DFT (r2SCAN) run on monoclinic Mg₂CdZn₃O₆ in Cm, monoclinic, uniaxial [001] strain of -0.75% finished: mean electron mass = 0.25 m_e
DFT (r2SCAN) run on tetragonal La₂ScAlO₆ in P4/mmm, tetragonal, under 4 GPa pressure finished: mean electron mass = 0.58 m_e
TPSS run on CdZn2S3 in P3m1, -3.6% uniaxial strain along [1-100], other dimensions held finished: mean electron mass = 0.17 m_e
GLLB-SC run on cubic In₃BP₄ in P4̄3m, cubic, under 2 GPa pressure finished: mean electron mass = 0.27 m_e
DFT (r2SCAN) run on TaNbO5 in P2/m, -1% biaxial strain in the (100) plane (remark: doubtful) finished: mean electron mass = 0.71 m_e
DFT (PBE) run on InGa2AlO6 in R3, +2.4% biaxial strain in the (0001) plane, other dimensions held finished: mean electron mass = 0.22 m_e
DFT (PBEsol) run on tetragonal LaLuSc₂O₆ in I4̄2m, tetragonal finished: mean electron mass = 1.22 m_e
DFT (PBE) run on rhombohedral Cd₂SnSiO₆ in R3, rhombohedral, lattice parameters set to Mg₂SnSiO₆ values finished: mean electron mass = 0.27 m_e